| Crystal | Symmetry | Method | Remark | Formation energy referenced to the Fd-3m phases of BaIn2O4 and BaGa2O4 [meV/atom] |
|---|---|---|---|---|
| orthorhombic BaInGaO4 | Imma | DFT-HSE06 | doubtful: it includes the strain energy of another functional's geometry | 2.370 |